{"formula": "CuAlSeS (110) surface", "sg": "Cc", "case": "outermost layer S, subsurface Al, S and Al, from the bulk band edges", "xc": "r²SCAN", "conduction band minimum below the vacuum level [eV]": 3.61}
{"formula": "TlCuHfS3 (010) surface", "sg": "Cmcm", "case": "outermost layer Tl, subsurface 2 S, from the bulk band edges", "xc": "r²SCAN", "conduction band minimum below the vacuum level [eV]": 3.02}
{"formula": "PrVO3", "sg": "P21/c", "case": "(10-1) surface, ending in 2 O over O, from the bulk band edges", "xc": "r2SCAN+U", "remark": "4f levels left out", "conduction band minimum below the vacuum level [eV]": 2.62}
{"formula": "half-Heusler TiRhSb (100) surface", "sg": "F-43m", "case": "outermost layer a half layer of Rh, subsurface TiSb, from the bulk band edges", "xc": "HSE", "conduction band minimum below the vacuum level [eV]": 3.04}
{"formula": "Sr2V2O7 (distrontium divanadate)", "sg": "P-1", "case": "(100) slab, outermost layer O, subsurface O and O, from the bulk band edges", "xc": "HSE", "conduction band minimum below the vacuum level [eV]": 2.99}
{"formula": "LiSr2Al(CN2)4 (11-1) surface", "sg": "C2/c", "case": "outermost layer LiAl, subsurface 3 N, from the bulk band edges", "xc": "HSE", "conduction band minimum below the vacuum level [eV]": 2.30}
{"formula": "defect chalcopyrite manganese gallium sulfide (102) surface", "case": "outermost layer S, subsurface MnGa2S3, from the bulk band edges", "xc": "r²SCAN", "conduction band minimum below the vacuum level [eV]": 3.96}
{"formula": "3R-molybdenum(IV) selenide (0001) surface", "case": "outermost layer Se, subsurface Mo, from the bulk band edges", "xc": "r2SCAN+rVV10", "conduction band minimum below the vacuum level [eV]": 4.12}
{"formula": "4H-germanium (10-11) surface", "case": "outermost layer Ge, subsurface Ge and Ge, from the bulk band edges", "xc": "HSE", "conduction band minimum below the vacuum level [eV]": 4.00, "measured": "Ge (cubic, Fd-3m): electron affinity 4.13 eV"}
{"formula": "Ca5As4P4 (110) surface", "sg": "C2/m", "case": "outermost layer a half layer of Ca, subsurface As, from the bulk band edges", "xc": "r²SCAN", "conduction band minimum below the vacuum level [eV]": 2.27}
{"formula": "BaSnS3", "sg": "Pnma", "case": "(011) surface, ending in Ba over S, from the bulk band edges", "xc": "HSE", "conduction band minimum below the vacuum level [eV]": 3.90}
{"formula": "SnV4O12 (001) surface", "sg": "C2", "case": "outermost layer O, subsurface a half layer of V and O, from the bulk band edges", "xc": "r²SCAN", "conduction band minimum below the vacuum level [eV]": 5.96}
{"formula": "SrRhF6", "sg": "P-1", "case": "(10-1) surface, ending in F over F, F and SrRh, from the bulk band edges", "xc": "r²SCAN", "conduction band minimum below the vacuum level [eV]": 7.58}
{"formula": "BaCaAs2 (10-11) surface", "sg": "P-6m2", "case": "outermost layer a half layer of As, subsurface Ba, from the bulk band edges", "xc": "r2SCAN+rVV10", "conduction band minimum below the vacuum level [eV]": 3.44}
{"formula": "Rb2NbF6 (01-11) surface", "sg": "P-3m1", "case": "outermost layer 2 F, subsurface F, from the bulk band edges", "xc": "HSE", "conduction band minimum below the vacuum level [eV]": 2.42}
{"formula": "GaAlP2 (11-20) surface", "sg": "R3m", "case": "outermost layer GaAlP2, subsurface GaAlP2, from the bulk band edges", "xc": "r²SCAN", "conduction band minimum below the vacuum level [eV]": 3.85}